Rb2GeSe2O8 (space group R-3m)
functional: HSE06 hybrid DFT
theoretical density: 4.289 g/cm³
mean nearest-neighbour (NN) spacing: 1.856 Å
unit-cell edge length a: 5.710 Å
c-axis lattice parameter: 21.78 Å
average distance from the Ge site to its 6 nearest neighbors: 2.495 Å

Mn2Ni3Au3 (space group Pmmm)
functional: DFT (PBEsol)
theoretical density: 13.44 g/cm³
mean nearest-neighbour (NN) spacing: 2.604 Å
unit-cell edge length a: 3.787 Å
cell length b: 3.837 Å
c-axis lattice parameter: 7.454 Å
average distance from the Ni site to its 12 nearest neighbors: 2.658 Å

Ba2TiBiSe6 (barium titanium bismuth selenide) (space group R-3)
functional: r2SCAN meta-GGA
theoretical density: 5.717 g/cm³
mean nearest-neighbour (NN) spacing: 2.724 Å
unit-cell edge length a: 7.687 Å
average distance from the Ba site to its 6 nearest neighbors: 3.387 Å

NaCrTe2 (sodium chromium telluride) (space group R-3m)
functional: r2SCAN meta-GGA
theoretical density: 4.324 g/cm³
mean nearest-neighbour (NN) spacing: 2.808 Å
unit-cell edge length a: 4.094 Å
c-axis lattice parameter: 26.20 Å
average distance from the Na site to its 2 nearest neighbors: 2.921 Å

Sb4AlN3As2 (space group Cm)
functional: r2SCAN meta-GGA
theoretical density: 5.489 g/cm³
mean nearest-neighbour (NN) spacing: 2.124 Å
unit-cell edge length a: 13.76 Å
cell length b: 3.245 Å
c-axis lattice parameter: 11.17 Å
angle between the a and c axes of the conventional cell: 121.1 °

MgLi2SiS4 (space group P1)
functional: DFT (PBEsol)
theoretical density: 1.964 g/cm³
mean nearest-neighbour (NN) spacing: 2.225 Å
unit-cell edge length a: 6.267 Å
cell length b: 6.353 Å
c-axis lattice parameter: 8.437 Å

Zr4RuN4 (zirconium ruthenium nitride) (space group I4/m)
functional: r2SCAN meta-GGA
theoretical density: 7.522 g/cm³
mean nearest-neighbour (NN) spacing: 2.193 Å
unit-cell edge length a: 7.127 Å
c-axis lattice parameter: 4.537 Å
average distance from the Ru site to its 4 nearest neighbors: 2.276 Å

C20H13Br2Sb (space group P-1)
functional: HSE06+D3
theoretical density: 1.994 g/cm³
mean nearest-neighbour (NN) spacing: 1.214 Å
unit-cell edge length a: 9.725 Å
cell length b: 10.42 Å
c-axis lattice parameter: 10.16 Å
average distance from the Sb site to its 3 nearest neighbors: 2.150 Å